Simulation summary

rhombohedral Bi2Se3, cobalt substituting for bismuth (CoBi) / r²SCAN+rVV10 / shortest Co–Se bond length, q = -1 2.44 Å / displacement of Co from the lattice site in charge state -1 0.39 Å
ordered Mg0.5Zn0.5Se (space group P-4m2), cobalt interstitial (Co(i)), ordered alloy / HSE06 / shortest Co–Se bond length, q = +2 2.43 Å / shortest Co–Se bond length, q = +1 2.33 Å
gamma-InSe (space group R3m), cobalt interstitial (Co(i)) / r²SCAN+rVV10 / shortest Co–Se bond length, q = +2 2.36 Å / shortest Co–Se bond length, q = +1 2.56 Å